With PBEsol, we obtain for SnGe [F4̄3m, #216] a density of 5.555 g/cm³, a mean distance to the nearest neighbour of 2.648 Å, a lattice constant a of 6.116 Å and a shortest distance from Sn to another atom of 2.648 Å.